r2SCAN predicts that monoclinic Nb<sub>2</sub>Ta<sub>3</sub>HfN<sub>6</sub> (space group Cm) (remark: doubtful: it includes the strain energy of another functional's geometry) has an energy of mixing from HfNb5N6 and HfTa5N6 in the C2/m structure of -16.00 meV/atom.